| compound | system | theory | remark | most stable defect charge state with the Fermi energy at the amorphous InGaZn4O7 valence-band edge [e] | most stable charge state when E_F lies at the CBM of a-InGaZn4O7 [e] |
|---|---|---|---|---|---|
| Zn vacancy containing extra H near the interface of amorphous Al2O3 on amorphous InGaZn4O7 | 2.4 Å into the a-InGaZn4O7 from interface 1 | HISS | one site in one model; shallow levels aren't counted | 1 | -1 |
| an O vacancy with added H near the interface of amorphous HfO2 on amorphous InGaZn4O7 | 0.9 Å into the amorphous InGaZn4O7 from interface 2 | TASK | one site in one model; shallow levels aren't counted; the passivant doesn't stay bonded at the defect; a nearby site is lower; a lower state of another sort isn't counted; includes a wider rearrangement of the stack | 2 | 1 |